First-principles data

compound  case  functional  remark  E_vac − E_VBM [eV]
bismuth(III) telluride  two-dimensional (2D) nanosheet  GGA-PBEsol  -  5.4
Sb2S3  sheet, +1.6% uniaxial strain along a shortest lattice vector  HSE06@PBE  -  6.2
tungsten diselenide  two-dimensional (2D) nanosheet, on the lattice of WS2  HSE06@PBE  -  5.1
GaSbSe2Te  two-dimensional (2D) nanosheet, +3% biaxial strain in its plane  rSCAN  doubtful  5.8
WMoO6  two-dimensional (2D) nanosheet  GGA-PBEsol  doubtful  8.1
WMoS4  two-dimensional (2D) nanosheet  HSEsol  doubtful: the step to a band edge, which was taken from another method's bands, may not hold here  6.2
In4Se3S  sheet  HSE06@PBE  doubtful  6.4
HfSnSeS3  sheet, +0.8% uniaxial strain in its plane, at right angles to a shortest lattice vector  revPBE  -  6.4
HfZrS4  two-dimensional (2D) nanosheet  LAK  -  6.8
W2S3Se  sheet  HSE  doubtful  5.8
ZnLu2S4  two-dimensional (2D) nanosheet  GGA-PBE  doubtful: the smearing may have much effect on the result  6.3
InGaS2  sheet, on the lattice of InGaSe2  GGA-PBEsol  doubtful  6.2